First-principles data

[hybrid DFT (HSE06)] Sc3RuAg2 [P4/mmm]: volume = 18.9 Å³ per atom